Si adatom defect on a suspended 1T-SnS2 monolayer by r2SCAN+rVV10 + SOC (remark: depends on the cell's size; at one charge the adatom has sunk in, nearly as a split interstitial; the same atoms are lower as another defect; such values missed their lab check) => transition level above valence band (0/-1) 2.53 eV, transition level below conduction band (0/-1) -0.57 eV, transition level relative to the vacuum level (0/-1) -4.58 eV
a shorted capacitor of wurtzite Zn0.67Mg0.33O (0001) between Al-ended RhAl(001) electrodes, 8 cation planes thick, ordered alloy with zigzag chains of the rarer cation, CsCl-type RhAl strained to fit the film, single domain, planes counted from the interface that the polarization points away from by r2SCAN+rVV10 (remark: not checked against measurements; the electrode is strained by up to 5.8%; an interface reacted) => out-of-plane polar cation-anion offset in cation plane 7 0.62 Å, out-of-plane polar cation-anion offset in cation plane 8 0.03 Å
bare α-Al2O3(0001), F atom (in F4W; bonded to W; one of 2 alike) of the adsorbed product of the step WF5* → WF4* + F* (earlier: WF6 dissociates at its bond to F), coverage 0.73 per nm² by r2SCAN ΔSCF on r2SCAN+rVV10 geometries (remark: its lab check passed, but had no case like this; the product may have lower forms; less sure, as electrons probably drifted into a level that the hole pulls down) => core-level F 1s binding energy (from the vacuum level of the adsorbate-free surface, calibrated to one measured line) 690.36 eV
GB diffusion of Ag in fcc Rh, Σ9 (221)[1-10] symmetric tilt boundary by RPBE (remark: the same calculation in r2SCAN missed its lab check) => energy of the substitutional Ag above the most stable state of Ag there 0.00 eV, energy of the pair of substitutional Ag and a vacancy on Rh sites above the most stable state of Ag there 0.47 eV, energy of the Ag interstitial or interstitialcy above the most stable state of Ag there 1.74 eV
indium gallium oxide (amorphous, 1 In per 5 Ga), Ga atom (with a share of the trapped electrons; neighbours O at 1.93, 1.96 and 2.00 Å; nearest metal Ga at 2.62 Å; 1.3 Å from the defect) at an O vacancy (charge 0; the missing O was bonded to 1 In and 2 Ga; nearest metals Ga at 1.3 Å, Ga at 1.4 Å, In at 2.6 Å, Ga at 3.3 Å and In at 3.7 Å) by HSE06 on r2SCAN geometries (remark: such values missed their lab check; a learned potential made the glass) => quadrupole coupling C_Q of ⁷¹Ga -21.7 MHz, field-gradient asymmetry η 0.44
nickel silicide (NiSi2) (space group Fm-3m), migration of the cobalt interstitial by r²SCAN => Bader charge of Co (at the transition state) -0.59 e, magnetic moment of Co (at the transition state) 0 μB, relaxation volume (at the transition state) 10.5 Å³, shortest Co-Si distance (at the transition state) 2.12 Å, shortest Co-Ni distance (at the transition state) 2.36 Å
m-HfO2, C_O–Zr_Hf, charge +3, spin 1/2, on the O site with 3 Hf at a mean 2.08 Å, about C1 symmetry, nucleus: Hf with 6 O at 2.03 to 2.28 Å and 1 C at 2.45 Å, 2.45 Å from the atom with the most spin by DD-PBE0 on HSE06 geometries => net spin on the atom (in its Voronoi cell) 0.050 electrons
indium zinc oxide (amorphous, 2 In per 1 Zn), O atom (neighbours In at 2.08 Å (which has 6 O), In at 2.10 Å (5 O), In at 2.14 Å (5 O); 2.88 Å from the defect) at an O vacancy (charge 0; the missing O was bonded to 3 In; nearest metals In at 1.6 Å, In at 2.0 Å, In at 2.3 Å, In at 3.6 Å and In at 3.6 Å) by r2SCAN with a full core hole (remark: such values missed their lab check; a learned potential made the glass; it may ionize in a larger cell) => shift of the onset of the O K-edge absorption (relative to the same atom without the defect) -0.15 eV, shift of the centroid of the O K-edge absorption (relative to the same atom without the defect) -0.11 eV
(2×2) reconstruction of clean GaAs(111)B, reaction H2O(g) → OH* + H* (dissociative adsorption) at two atoms of one trimer (bare As and bare As), surface supercell of 1.66 nm² by rev-vdW-DF2//r2SCAN+rVV10 (remark: not checked against measurements) => adsorption energy before reaction (negative if bound) -0.21 eV
h-BN, Al_B, measured cell parameters, net charge -1, electron spin 1/2, defect symmetry close to Cs by r2SCAN on HSE06 geometries (remark: this charge is never the stable one) => net spin on all the Al atoms 0.24 electrons, net spin on all the B atoms 0.49 electrons, net spin on all the N atoms 0.27 electrons
gallium antimonide (GaSb), S_Sb, +1 charge state, Td symmetry by HSE06 at r2SCAN's lattice => mean distance from S to 4 Ga neighbours (for the defect's S, 64-site cell, one k-point) 2.558 Å
Hf0.5Zr0.5O2/SiO2/Si(001), Zr atom (bonded to 6 O at 1.96 to 2.35 Å; 2.0 Å from the defect's centre; 0.3 Å into the amorphous SiO2 from the SiO2/Hf0.5Zr0.5O2 interface nearest the channel's lower face) at an O vacancy (charge 0; 0.1 Å into the amorphous SiO2 from the SiO2/Hf0.5Zr0.5O2 interface nearest the channel's lower face) in a stack by HSE06 (remark: one small model of the interface) => intrinsic-atomic-orbital (IAO) charge of Zr (ground state) 1.43 e
Si_i point defect near the SiO2-on-Si3N4 interface, 1.8 Å into the amorphous SiO2 from interface 1, bonded to 1 N + 2 O + 1 Si at charge +2, bonded to 2 O + 2 Si at charge 0 by HISS (remark: one site in one model; includes a wider rearrangement of the stack; the defect moves or rebonds away from this site; not converged with the cell's size; the same calculation in HSE06 missed its lab check) => effective correlation energy U (charge +1) -0.44 eV
tetragonal SrTiO3 (space group I4/mcm), Hg_Ti, net spin moment: 0 μB for charge +2, 1 μB for charge +1 by HISS (remark: one charge is never the lowest (negative U); depends on the cell's size; may include a distortion of the host itself) => mass-weighted displacement ΔQ between the charge states (+2/+1) 1.82 amu^½ Å, largest displacement of an atom between the charge states (+2/+1) 0.15 Å
reconstructed F-terminated amorphous SiO2, one impact of a neutral 5 eV Cl atom, incident at 90° to the surface plane, undeflected path 0.56 Å from F and 0.92 Å from Si, respectively 1.4 and 2.3 Å beneath the highest host atom, depth positive below that atom, target temperature 0 K by r2SCAN molecular dynamics (remark: the total energy wasn't well conserved; one trajectory, not a mean; a learned potential made the glass) => kinetic energy of the projectile (at 124.2 fs) 0.14 eV, kinetic energy of the projectile (at 166.2 fs) 0.15 eV, kinetic energy of the projectile (at 250.2 fs) 0.55 eV, kinetic energy of the projectile (at 280.2 fs) 1.18 eV, kinetic energy of the projectile (at 304.2 fs) 1.23 eV, kinetic energy of the projectile (at 352.2 fs) 1.21 eV
C (space group Fd-3m), Te_C, q = +1, spin S = 1/2 by HSE06 (partly with r2SCAN force constants) + T-matrix (remark: not checked against measurements; leaves out scattering by the defect's spin or reorientation; from a small supercell, whose images affect the defect strongly) => lowest resonant phonon-scattering frequency (sharp or broad, from the scattering phase shifts) 3.8 THz